Computed values

Calculations on Ag4Y5La in P4/mmm with r²SCAN yield a minimum Y–Ag interatomic distance of 3.12 angstrom and a NN La–La separation of 3.62 angstrom. Calculations on AgSrP2O7 in P21/c with r²SCAN yield a minimum P–O interatomic distance of 1.50 angstrom, a minimum Ag–O interatomic distance of 2.11 angstrom and a minimum Sr–O interatomic distance of 2.57 angstrom.